Computed values

We ran MS0 on tetragonal Cd3 Se2 Sn1 Te2 (space group P4mm) (at the lattice parameters of Pb₃SnSe₂Te₂) (remark: doubtful: a control may not isolate what it is meant to, or may not be quite as described) and found that its mean density of states in a window of roughly ±0.2 eV centred on EF is 0.288 states/eV per atom. When FePtPdMn (space group I-4m2) is calculated with LDA, the mean density of states in a window of roughly ±0.2 eV centred on EF is 0.849 states/eV per atom, the average electron speed at the Fermi level is 2.665 10⁵ m/s, the spin polarisation in the vicinity of the Fermi level is 43.41 % and the max. atomic spin moment ms is 3.236 μB. When orthorhombic Fe1 Hf2 Si1 (space group Amm2) is calculated with TM, the mean density of states in a window of roughly ±0.2 eV centred on EF is 0.606 states/eV per atom and the average electron speed at the Fermi level is 2.656 10⁵ m/s. We ran MS-B86bl on Ca2La2Pd2CuAg (space group Cm) (at 1 GPa) and found that its mean density of states in a window of roughly ±0.2 eV centred on EF is 0.666 states/eV per atom.